Compound  Space group  System  Functional  Remark  Surface energy [J m-2]
Ag4O5Te(001) surface  I4/m, No. 87  7.8 Å thick film  SevenNet-0 (machine-learned potential)  -  0.35
CaHgO2  P63/mmc  (11-20) surface, 7.1 Å film  PBEsol  -  0.60
Nb8In  I4/mmm  (110) surface, 6.9 Å film  optB88-vdW  doubtful: it includes the strain energy of another functional's geometry  2.59
AsPSc2(11-20) surface  R-3m, No. 166  9.4 Å thick film  HSE06  doubtful: it includes the strain energy of another functional's geometry  1.61
MgSe2Sr(10-10) surface  R-3m, No. 166  9.5 Å thick film  HSE06  doubtful: the cells may differ in a second way, such as a distortion that only some of them made, so their differences needn't come from the stated change  0.69
Hg2S5Zn3(100) surface  Imm2, No. 44  5.9 Å thick film  PBEsol  -  0.41
N3NbTiZr(010) surface  C2/c, No. 15  14.0 Å thick film  r2SCAN+D3(BJ)+SOC  doubtful: it includes the strain energy of another functional's geometry  3.03
AgAuScY(110) surface  F-43m, No. 216  7.4 Å thick film  r2SCAN  -  1.14
Ga4Mg3Zn(100) surface  Immm, No. 71  4.5 Å thick film  r2SCAN  -  0.65
Ti4Mo3  R-3m  (0001) surface, 12.8 Å film  HSE06  doubtful: it includes the strain energy of another functional's geometry  2.90
Fe6PtPdNi2  P4mm  (110) surface, 5.6 Å film  r2SCAN  -  2.22
HfSb2  Pnnm  (010) surface, 11.2 Å film  rev-vdW-DF2  doubtful: it includes the strain energy of another functional's geometry  0.96